First-principles data

tetragonal SnO, point defect N_O by DD-RSH-CAM + a hydrogenic model with r2SCAN's band mass (remark: an unsure finite-size correction; the host's gap may be too wide; this method missed its lab check) -> Ec − ε(0/1-) 0.45 eV
H at an interstitial site in amorphous In-Ti oxide (In:Ti = 5:1 at. ratio), 155-atom sample no. 3 by DD-PBE0 (remark: a learned potential made the glass; not checked against measurements) -> (+1/-1) CTL below the CBM (minimum-energy site for each charge, hydridic H only at -1) -0.62 eV, energy separation EC − ET for the +1/-1 transition between the lowest-energy sites of the two charge states -0.20 eV
F on O's site in amorphous In-Ga-Zn oxide (In:Ga:Zn = 1:4:1), at an O site originally bonded to Ga at 1.87 Å, Ga at 2.10 Å, In at 2.18 Å by HISS (remark: a learned potential made the glass; not checked against measurements; one site in one model; one of its charges may have a lower form) -> Ec − ε(1+/1-) -0.84 eV
3R-MoS2 (R3m), interstitial Mg by HSE06 (remark: a lower state may be missing; a less sure level; may be too deep; a charge may not be stable; this method missed its lab check) -> donor ionization energy (1+/0) 0.12 eV
interstitial hydrogen in amorphous indium aluminum zinc oxide (In:Al:Zn = 3:1:2), 154-atom sample no. 3 by r2SCAN (remark: a learned potential made the glass; not checked against measurements; the RPA puts such levels lower in energy; the trap may ionise in a larger cell) -> energy separation EC − ET for the +1/-1 transition between the lowest-energy sites of the two charge states -0.93 eV
interstitial O2 in a-InGaZnO with In:Ga:Zn = 2:1:2, at a site beside a void where it rests at charge 0 as a triplet O2 molecule, with O bonded to no metal, and O bonded to no metal by HISS (remark: a learned potential made the glass; not checked against measurements, and a related check on crystals missed; one site in one model; includes a lasting rearrangement of the glass) -> Ec − ε(0/2-) 1.26 eV, Ec − ε(0/1-) 0.87 eV
interstitial hydrogen in amorphous indium tin zinc oxide (In:Sn:Zn = 1:1:1), mean over samples by DD-PBE0 (remark: a learned potential made the glass; not checked against measurements) -> (+1/-1) CTL below the CBM (minimum-energy site for each charge, hydridic H only at -1) -0.92 eV
As2Se3 (C2/m, monoclinic), point defect Au_As, on the 4i site with 3 Se neighbours at a mean 2.47 Å by DD-RSH-CAM (remark: a lower state may be missing; spin-orbit coupling matters here, and is left out; less sure for a partly filled d or f shell; a charge may not be stable; this method missed its lab check) -> Ec − ε(2+/1+) 0.78 eV, donor ionization energy (1+/0) 0.70 eV